Formula  Symmetry  Case  Theory  Result
tetragonal Ga2 Ge1 Mg1 N4  I-42m  interstitial Fe (Fe_i)  the study of a defect (r2SCAN, against HSE06's band edges)  E_form (mid-gap Fermi level, growth conditions favoring the defect) 4.67 eV; interstitial E_f at EF = Eg/2 (elemental chemical potential) 4.58 eV
hexagonal Er1 Pd3 Zn2  P63/mmc  -  r2SCAN meta-GGA  volume 16.6 Å³ per atom
triclinic Mg8 S24 Sr1 Zn15  P1  -  r2SCANh  magnetic moment per atom 0.00 Bohr magnetons per atom
tetragonal Ag2 Ge1 Te4 Zn1  I-42m  -  r2SCAN meta-GGA  magnetic moment per atom 0.00 Bohr magnetons per atom
hexagonal Hf2 Mn1 Re3  P63/mmc  -  r2SCAN meta-GGA  maximum local moment m_max 3.11 Bohr magnetons; μ0M 0.00 T; unsigned degree of spin polarisation at EF 0.00 %; ferromagnetic stabilization energy relative to the lowest competing magnetic order -143 meV per magnetic atom
L21 YAg2In  -  (110) face  r2SCAN meta-GGA  E_surf 1.14 J m⁻²
monoclinic Co1 Si2 Zr2  C2/m  (001) face  r2SCAN+rVV10  E_surf 2.26 J m⁻²
rhombohedral ordered Ba0.5Sr0.5O  R-3m  (10-17) face  r2SCAN meta-GGA  E_surf 0.66 J m⁻²